DFT results

Calculations on a (010)-oriented surface of Ag2SiTe3 (P21/c, no. 14) (3.6-Å-thick slab) with DFT-HSE06 yield a calculated min. direct gap of 2.241 eV.

With OFR2, we obtain for substitutional Sn on the Pt site (SnPt) in PtTe (R-3m, no. 166) (x_Sn = 25%) a density of states N(E) averaged over approximately E_F ± 0.4 eV of 0.571 states/eV per atom.